LiHgB12 (space group P6/mmm), on the lattice of LiHgC12 by r²SCAN (remark: doubtful: it relaxed to a cell whose proportions differ from the given one's by over 8%) -> average DOS within approximately ±0.4 eV of the Fermi level 0.366 states/eV per atom